{"compound": "methylated amorphous SiO₂ as a model for SiOCH, with 2.8 Si–CH₃ nm⁻² and 1.4 OH nm⁻²", "system": "reaction Ru(tmm)(CO)3 → Ru(tmm)(CO)2* + CO (Ru(tmm)(CO)3 = tricarbonyl(trimethylenemethane)ruthenium) at a full inhibitor layer of methanesulfonic acid (bound by MeSO3H + OH* → CH3SO3* + H2O; 0.7 per nm²), 1.45 nm² supercell, gas pressure 10 Pa", "method": "transition-state theory on HSE06-D3(BJ)//r²SCAN+rVV10", "remark": "not checked against measurements; one patch of a glass that a learned potential made; the slab may have a lower form; with estimated vibrations", "log10 of the net rate per site in s⁻¹ at 150 °C, ignoring competing reactions": -16.3, "log10 of the net rate per site in s⁻¹ at 250 °C, ignoring competing reactions": -13.3, "log10 of the net rate per site in s⁻¹ at 350 °C, ignoring competing reactions": -11.3}